Calculated properties

DFT (r2SCAN) run on LiMg2V3Fe2Ir4 [P-3m1, No. 164] finished: calculated band gap = 0.00 eV
r2SCAN+rVV10 run on Zn4InP5 [P21/m, No. 11] finished: density = 4.49 g/cm³, energy above competing phases = 49 meV/atom, cohesive energy = 2.95 eV/atom, states at Fermi level = 0.01 per eV per atom
DFT (r2SCAN) run on NiBeSi [Cmce] finished: volume = 11.2 Å³/atom
r2SCAN+U run on ZnFeInO4 [Cm, No. 8] finished: formation energy = -1.79 eV/atom
r2SCAN+U run on SrNiIn2O5 [Pbam, No. 55] (remark: the magnetic order is undecided) finished: net magnetic moment = 0.00 μB/atom
DFT (r2SCAN) run on TaFe2B4 [Immm, No. 71] finished: net magnetic moment = 0.00 μB/atom
constrained RPA (on r2SCAN's bands without spin) run on CaMoO3 [Pbcm, No. 57] finished: Hund's coupling J in the frontier d bands by constrained RPA = 0.30 eV, ratio of the cost of moving an electron between two ions to its orbitals' spread by hopping = 0.80, ratio U/W of the frontier d bands by constrained RPA = 0.97, repulsion U in the frontier d bands by constrained RPA = 3.1 eV
DFT (LDA) run on CsCl-type ruthenium monosilicide finished: formation energy = -0.70 eV/atom; vs observed: RuSi (phase not stated): formation enthalpy = -67 kJ/mol (298 K)
r2SCAN+rVV10 run on Y3CuAs2O2 [Pnma, No. 62] finished: volume = 18.2 Å³/atom
r2SCAN+rVV10 run on alpha-V2O5 [Pmmn] finished: shear modulus = 40 GPa, Young's modulus = 102 GPa
r2SCAN+rVV10 run on Cs3RbCaCr3I12 [R-3] finished: formation energy = -1.24 eV/atom
the learned potential PET-OMat, at its own relaxed structure and not DFT's run on BaNi2Al [Cmme, No. 67] finished: volume in a learned potential, at its own relaxed structure = 24.25 Å³ per atom, formation energy in a learned potential, at its own relaxed structures = -0.345 eV per atom, energy above rivals in a learned potential, at its own relaxed structures = 48 meV per atom